DFT results

formula & space group & functional & result & expt. \\
\hline
CsZnZrTe$_{3}$ & P2$_{1}$/m, #11 & r²SCAN+rVV10 & N(E$_{F}$) with SOC 0.13 per eV per atom & - \\
ordered Ta$_{0.5}$Nb$_{0.5}$Mn & Fm$\bar{3}$m, #225 & DFT (r2SCAN) & N(E$_{F}$) with SOC 0.28 per eV per atom; cohesive energy with SOC 5.14 eV per atom & - \\
Y2CuAu & Amm2 & DFT (r2SCAN) & N(E$_{F}$) with SOC 0.74 per eV per atom & - \\
LaTiTeO$_{6}$ & P312, #149 & DFT (r2SCAN) & N(E$_{F}$) with SOC 0.17 per eV per atom & - \\
TaS2 & Fmm2 & r²SCAN+rVV10 & N(E$_{F}$) with SOC 0.57 per eV per atom; cohesive energy with SOC 5.87 eV per atom & TaS2 (phase not stated): cohesive energy = 5.87 eV per atom \\
Ba$_{2}$InSnTe$_{5}$ & Cmc2$_{1}$, #36 & r²SCAN+rVV10 & N(E$_{F}$) with SOC 0.33 per eV per atom & - \\
La2Pt4AuGa3 & P-4m2 & DFT (r2SCAN) & N(E$_{F}$) with SOC 0.36 per eV per atom & - \\
ScNi$_{12}$Sn$_{3}$ & P4/mmm, #123 & DFT (r2SCAN) & N(E$_{F}$) with SOC 0.58 per eV per atom & - \\
TaIr$_{4}$Al$_{3}$ & P4/mmm, #123 & DFT (r2SCAN) & N(E$_{F}$) with SOC 0.21 per eV per atom; cohesive energy with SOC 6.44 eV per atom & - \\
Pd$_{15}$Cu$_{4}$Au & P4/mmm, #123 & DFT (r2SCAN) & N(E$_{F}$) with SOC 1.10 per eV per atom & - \\
TiCoIrIn & F$\bar{4}$3m, #216 & DFT (r2SCAN) & N(E$_{F}$) with SOC 0.34 per eV per atom & - \\
Sc$_{4}$SiC$_{2}$Sb & P$\bar{6}$m2, #187 & DFT (r2SCAN) & N(E$_{F}$) with SOC 0.27 per eV per atom & - \\